Simulation summary

rhombohedral Rb2K2HgP2 [R-3m], Ag incorporated on the Hg sublattice, substitution level 1/4 | Hartree-Fock (remark: doubtful) | calculated largest Eg near the Fermi energy 4.962 eV | calculated energy separation between the highest filled and lowest empty states 4.962 eV
monoclinic Mo4S4SeTe3 [Cm] | PBE0@PBE | calculated largest Eg near the Fermi energy 1.603 eV | calculated energy separation between the highest filled and lowest empty states 1.603 eV
monoclinic La2W3O12 (lanthanum(III) tungstate) [C2/c], Fe incorporated on the W sublattice (4-fold site), substitution level 1/6 | DD-PBE0 | calculated largest Eg near the Fermi energy 4.247 eV | calculated energy separation between the highest filled and lowest empty states 4.247 eV | cell spin magnetic moment 2 μB | max. atomic spin moment ms 1.432 μB
ZrWMoS6, free-standing 2D crystal | HSE06 | calculated largest Eg near the Fermi energy 0.923 eV | calculated energy separation between the highest filled and lowest empty states 0.799 eV
monoclinic InGaAl2N4 [C2/m], neutral Ga-on-In antisite, 32-atom supercell | r²SCAN0 | calculated largest Eg near the Fermi energy 4.432 eV | calculated energy separation between the highest filled and lowest empty states 4.432 eV
ZrSn3S5Se3 [P3m1], neutral S vacancy (site 4 of 5), 36-atom cell | DD-r²SCANH | calculated largest Eg near the Fermi energy 1.582 eV | calculated energy separation between the highest filled and lowest empty states 1.582 eV
orthorhombic B4PAs2Sb [Pmm2] | HSE06 | calculated largest Eg near the Fermi energy 1.209 eV | calculated energy separation between the highest filled and lowest empty states 1.209 eV
V4HfTiO10 [Amm2], neutral O vacancy (next to 2 Ti and 2 V), 48-atom cell | r²SCAN+D3(BJ) | calculated largest Eg near the Fermi energy 0.275 eV | calculated energy separation between the highest filled and lowest empty states 0.275 eV
triclinic SnBGe10 [P1], pair in the close arrangement | HSE06 | calculated largest Eg near the Fermi energy 0.497 eV | calculated energy separation between the highest filled and lowest empty states 0.000 eV
tetragonal CaPdF4 [I4/mcm], Sc incorporated on the Ca sublattice, substitution level 1/4 | r²SCAN0 (remark: doubtful) | calculated largest Eg near the Fermi energy 1.495 eV
Mg2SiO4 [Cmc21], Re substituting for Si, 1 in 6 | HISS | calculated largest Eg near the Fermi energy 3.517 eV | calculated energy separation between the highest filled and lowest empty states 3.517 eV | cell spin magnetic moment 3 μB | max. atomic spin moment ms 1.737 μB; vs experiment: undoped Mg2SiO4 (forsterite, Pnma): optical gap 7.5 eV (single crystal, onset of absorption, possibly excitonic, band gap may be higher, optical transmission)
InSb (indium monoantimonide) | HSE06 | calculated largest Eg near the Fermi energy 0.430 eV | calculated energy separation between the highest filled and lowest empty states 0.430 eV; vs experiment: band gap 0.18 eV (cubic, 300 K)